Computed values

Crystal, Symmetry, System, Method, Remark, Result
distrontium stannate (Sr2SnO4), Cmce, -, DFT-PBEsol, -, "relative permittivity εr (electronic contribution, averaged over directions) 4.001; long-wavelength refractive index n∞ averaged over polarisation directions 2.000"
GaAl2BP4, R3m, "+2.4% biaxial strain in the (0001) plane, other dimensions held", DFT (r2SCAN), doubtful, "relative permittivity εr (electronic contribution, averaged over directions) 8.839; long-wavelength refractive index n∞ averaged over polarisation directions 2.973"
ordered CsRbAuAs0.5P0.5, Pm, -, DFT-PBEsol, doubtful, "relative permittivity εr (electronic contribution, averaged over directions) 7.219; long-wavelength refractive index n∞ averaged over polarisation directions 2.687"
Na5InO4, C2/m, -, DFT-PBEsol, doubtful, "relative permittivity εr (electronic contribution, averaged over directions) 3.611; long-wavelength refractive index n∞ averaged over polarisation directions 1.900"
AgTlTe, Cmcm, -, DFT-PBEsol, doubtful, "relative permittivity εr (electronic contribution, averaged over directions) 24.57; long-wavelength refractive index n∞ averaged over polarisation directions 4.957"
Cs2BaCaZnSe4, Cm, -, DFT (r2SCAN), -, "relative permittivity εr (electronic contribution, averaged over directions) 4.113; long-wavelength refractive index n∞ averaged over polarisation directions 2.028"
Rb2PbAs2, Ibam, -, DFT-PBEsol, doubtful, "relative permittivity εr (electronic contribution, averaged over directions) 8.335; long-wavelength refractive index n∞ averaged over polarisation directions 2.887"
Sc2AsPO6, R3m, -, r2SCAN+D3(BJ)-ATM, -, "relative permittivity εr (electronic contribution, averaged over directions) 3.657; long-wavelength refractive index n∞ averaged over polarisation directions 1.912; optical anisotropy Δn (ne − no) -0.126"